Formula & System & Method & Remark & Result \\
\hline
amorphous oxide of Ga and Zn in the atomic ratio 1:5 & O atom (bonded to 4 Zn; 3.55 Å from the defect) at an O vacancy holding two H (charge 0; as two H on metals; the missing O was bonded to 1 Ga and 3 Zn; nearest metals Ga at 1.6 Å, Zn at 2.1 Å, Zn at 2.2 Å, Zn at 3.0 Å and Zn at 3.5 Å) & HSE06 on r²SCAN geometries & such values missed their lab check; a learned potential made the glass; includes a lasting rearrangement of the glass & nuclear quadrupole coupling constant C_Q of ¹⁷O 3.55 MHz \\
monoclinic ZrO$_{2}$ & Ti replacing Zr neighboring Mg replacing Zr, charge -1, spin 1/2, about C1 symmetry, nucleus: Mg with 6 O at 2.10 to 2.27 Å, part of the defect, 2.17 Å from the atom with the most spin & PBEsol on HSE06 geometries & this charge is never the stable one & magnesium-25 quadrupole coupling constant eQV_zz/h -5.34 MHz; ∫(ρ↑ − ρ↓) dV over the atom's Voronoi cell -0.003 electrons \\
rock-salt MgO & Ni replacing Mg, energetically preferred configuration in each charge state & DD-r²SCAN & not checked against measurements & relaxation volume in charge state 0 -0.3 Å^3 \\
Si$_{3}$H$_{8}$_ads + Br_ads → SiH$_{3}$SiH$_{2}$SiH$_{2}$_ads + HBr_ads on the ScSi(010) surface (axes c < a < b) terminated by both Sc and Si & - & harmonic transition-state theory on r²SCAN+rVV10//rev-vdW-DF2 & the same calculation in rev-vdW-DF2 missed its lab check on barriers; an adsorbate has partly split; no saddle, and the path may rise further & log10(k$_{rev}$/s⁻¹) at 300 °C, per site at unit coverages 7.8 \\
[Mn(C$_{2}$H$_{3}$O$_{2}$)(OH)(H$_{2}$O)$_{4}$] in aqueous solution & distorted octahedral, sextet, ligand bound by 1 carboxyl O; ligand, in any protonation state: acetate & ωB97M-V/SMD//B3LYP-D4 with no outer waters & - & highest occupied molecular orbital (HOMO) energy -8.760 eV; LUMO energy (may be a diffuse state) 0.595 eV; solvation energy ΔE$_{solv}$ in implicit solvent -132.2 kJ/mol; μ 7.48 D \\
gaseous n-C3F7 & name: heptafluoropropyl radical & binary-encounter-Bethe (BEB) theory on G0W0 levels//ωB97X-D3(BJ) & not checked against measurements & total electron-impact ionization cross section at 100 eV 12.2 Å²; total electron-impact ionization cross section at 200 eV 11.5 Å²; total electron-impact ionization cross section at 500 eV 7.70 Å²; total electron-impact ionization cross section at 1000 eV 4.94 Å² \\
(110) surface of silicon with every outermost atom terminated by a single hydrogen atom & etch step (*Si)(*SiH)Si(OH)2 + HF(g) → (*SiH)SiF(OH)2 + *SiH (HF breaking the Si-Si back bond; once the site has reacted with 1 H2O), cell area 1.25 nm² & r²SCAN+rVV10 & - & ZPE correction to the activation energy from the adsorbed state -0.10 eV; zero-point correction to the barrier measured from the separated reactants -0.01 eV; change in zero-point energy upon adsorption, before reaction 0.09 eV; ΔZPE of reaction, from isolated reactants to product 0.02 eV \\
the gas-phase protolysis Rh(hfac)(CO)2 + CH3CH(CH3)OH → Rh(CH3CH(CH3)O)(CO)2 + Hhfac & Hhfac: hexafluoroacetylacetone (enol), hfac: hexafluoroacetylacetonate & ωB97M-V//ωB97X-D3(BJ) & - & κ$_{Eckart}$ (highest TS, 100 °C) 1; κ$_{Eckart}$ (highest TS, 200 °C) 1; κ$_{Eckart}$ (highest TS, 300 °C) 1; κ$_{Eckart}$ (highest TS, 400 °C) 1 \\
INT-2 in the Br2-driven aqueous oxidation of the Al-N bond of AlCl2(H2O)-NH2 representing AlN & 3 further explicit waters, etchant at 1 mol/L, multistep oxidation; at this point: with the bond whole and no new group other than water on the metal after the oxidant has split & ωB97M-V/SMD//B3LYP-D4 & - & WBI of the Al–N bond to the leaving group 0.33; intrinsic atomic orbital partial charge on the central aluminum atom 1.19 e; q$_{IAO}$(leaving N) -0.68 e \\
•Si≡Si3 defect near the HfO$_{2}$/Si(001) interface & 0.6 Å into the Si from interface 1, the upper (001) face of Si against HfO2, total charge 0, reaction: Si• + HCl → Si-Cl + H & LC-ωPBE & one path at one site in one model; the bonds that change differ from those named; the released atom ends up bonded, not free; not checked against measurements & E$_{IS}$ − E(DB⁰) − E(HCl, gas) 1.45 eV; E$_{TS}$ relative to neutral DB + HCl(g) 1.57 eV; ΔE$_{FS}$ vs. DB⁰ + HCl(g) -0.18 eV \\
amorphous phase of In-Ga-Zn-O with 5:1:3 cation stoichiometry & In atom (neighbours O at 2.13, 2.18, 2.19, 2.20 and 2.60 Å; nearest metal Zn at 3.06 Å; 2.04 Å from the defect) with the most spin in its sphere at an O vacancy with one H 2.4 Å away (charge 0; as H on metal; the missing O was bonded to 2 In, 1 Ga and 1 Zn; the metals nearest to the vacant site are In at 2.0 Å, In at 2.0 Å, In at 2.6 Å, In at 3.3 Å and Ga at 3.5 Å) & HSE06 on r²SCAN geometries & not checked against measurements; a learned potential made the glass; the structure isn't a minimum in HSE06; it may ionize in a larger cell; this method's Ga and In couplings were 30 to 70% too small in two measured radicals; the isotropic part lacks core polarization; this form is never the stable one in HSE06 & ¹¹⁵In isotropic hyperfine coupling constant 3136 MHz; ¹¹⁵In A-tensor principal value (smallest by absolute value) 3082 MHz; principal ¹¹⁵In hyperfine coupling constant of intermediate magnitude 3085 MHz; A$_{max}$(¹¹⁵In) (hyperfine principal value of largest magnitude) 3242 MHz \\
clean Rh(111) & Cl atom (in Cl2OW; bonded to W) of reacted WOCl4 (split into Cl2OW (on Rh) and 2 × Cl (on Rh)), surface coverage 1.01 nm⁻² & r²SCAN+rVV10 & other products may be lower & interatomic distance between bonded Cl and W atoms 2.27 Å; vertical offset Δz from the highest non-H atom of the pre-adsorption surface 3.8 Å \\
second transition state in the aqueous cleavage of the Si-O bond of Si(OH)3-OB(OH)2 (a cluster model of borosilicate glass) by H2F3⁻ & 3 further explicit waters, etchant at 1 mol/L, associative path; at this point: Si-O breaks and 2 H transfers & B3LYP-D4/C-PCM & - & interatomic distance r(Si-O) for the bond to the departing group 1.932 Å; unsigned wavenumber of the imaginary mode 674 cm-1 \\
MoF$_{5}$* dissociation into MoF$_{4}$* and F* on the Si-terminated (112) surface of tetragonal MoSi$_{2}$ with 6.5 preadsorbed Cl atoms per nm² & supercell area of 1.24 nm² & r²SCAN+rVV10//rev-vdW-DF2 & the same calculation in rev-vdW-DF2 missed its lab check on clean surfaces' barriers; the surface itself rearranges; the layer rearranges into a higher form than its reference, and a lower one may exist; may include a further rebuilding of the surface; it binds differently on the clean surface & difference in gas-referenced transition-state energy between the covered and clean surfaces (covered − clean) 2.05 eV \\
bare AlN(10-10) & reaction WF6 → WF5* + F* (dissociative adsorption), 0.93 nm² cell & r²SCAN+rVV10 & this method missed its lab check on barriers; a lower path may exist; other bonds change too & ΔE‡_rev 2.81 eV \\
bond cleavage in HCHO* to yield CH$_{2}$* and O* on Ir(111) with an acetylacetonate adlayer of 3.1 ligands nm⁻² & 1.61 nm² cell, acac: acetylacetonate & harmonic transition-state theory on rev-vdW-DF2 & this method missed its lab check on clean surfaces' barriers; the layer rearranges into a higher form than its reference, and a lower one may exist; the layer has a lower arrangement that the search missed; the barrier may be too high, as the path starts above the reactants' lowest state; the search may have missed a lower arrangement of the layer & log10 of the rate constant of the forward reaction in s⁻¹ at 200 °C -2.3; log10 of the rate constant of the forward reaction in s⁻¹ at 300 °C 0.3; log10 of the rate constant of the forward reaction in s⁻¹ at 400 °C 2.2 \\
gas-phase dissociative electron attachment e⁻ + YCl2(OSiMe3) → YCl2 + OSiMe3⁻ & - & r²SCAN-D4//ωB97X-D3(BJ) & not checked against measurements & thermochemical threshold at 0 K 2.87 eV \\
single S atom on free-standing h-BN (monolayer), four-atom vacancy of one N and its three neighbours, 6 rim atoms → O & - & r²SCAN+rVV10 & a lower path may be missing; the atom probably desorbs more easily than it passes & ZPE correction to the sheet-crossing activation energy from the adsorbed state 0.02 eV \\
bare Co(0001) & C atom (bonded to 3 H and C) of intact adsorbed BuSH, coverage 1.19 per nm² & RPBE ΔSCF on r²SCAN+rVV10 geometries & not checked against measurements; at best metastable, as a reacted form is lower; the hole is probably overscreened in this small cell & core-level C 1s binding-energy shift (relative to C bonded to 3 H and C in gaseous BuSH, after adding the adsorbate-free surface's work function) -0.85 eV \\
amorphous oxide of Ga and Zn in the atomic ratio 1:1 & O atom (neighbours Ga at 1.88 Å (which has 4 O), Ga at 1.94 Å (4 O), Zn at 2.11 Å (4 O), Zn at 2.12 Å (4 O)), undefected host, quenched structure no. 4, broadening width 1 eV, energies corrected to reproduce the experimental peak in ZnO & r²SCAN with half a core hole & not checked against measurements; a learned potential made the glass & peak photoabsorption cross section in the single-peaked O K-edge spectrum 1.39 Mb \\
first transition structure for aqueous HF$_{2}$⁻ scission of the Si-Si bond of the silicon cluster model Si(SiH$_{3}$)F$_{2}$-SiH$_{3}$ & 6 further explicit waters, etchant at 1 mol/L, associative path; at this point: Si-F forms & B3LYP-D4/C-PCM & - & silicon–silicon separation along the bond to the leaving group 2.343 Å; unsigned wavenumber of the imaginary mode 70 cm-1; forming Si–F bond distance 2.297 Å; ∠(incoming group···central atom–leaving group) 76 ° \\
isolated graphene monolayer & one impact of a neutral 25 eV Ar atom, 0° incidence along the surface normal, b = 0.76 Å and b = 0.86 Å for two top-layer C atoms, T$_{s}$ = 0 K & r²SCAN molecular dynamics & one trajectory, not a mean & maximum depth d$_{max}$ of Ar below the topmost host atom (negative above it) -0.82 Å; smallest projectile–C internuclear distance during the collision 1.71 Å; peak recoil kinetic energy of any single C atom in the slab 3.38 eV \\
C-type Y$_{2}$O$_{3}$ & Hf replacing Y, charge 0, spin 1/2, on the Y site with 6 O at a mean 2.28 Å, about C1 symmetry, nucleus: Y with 6 O at 2.27 to 2.36 Å, 3.82 Å from the atom with the most spin & r²SCAN on HSE06 geometries & hardly checked against measurements for such a metal; the orbital term is left out, and may be large; the isotropic part lacks core polarization & isotropic HFCC of ⁸⁹Y -27.0 MHz; ⁸⁹Y dipolar hyperfine coupling constant T (A∥ = A$_{iso}$ + 2T) -1.31 MHz \\
Bi adatom on Fe(100) & - & transition-state theory on RPBE & the same calculation in r2SCAN+rVV10 missed its lab check on barriers; the prefactor is assumed, and may be tenfold off & exchange rate per path with a surface atom at 25 °C 6.1e-07 s⁻¹; exchange rate per path with a surface atom at 100 °C 0.0033 s⁻¹; exchange rate per path with a surface atom at 250 °C 61 s⁻¹; exchange rate per path with a surface atom at 400 °C 14000 s⁻¹ \\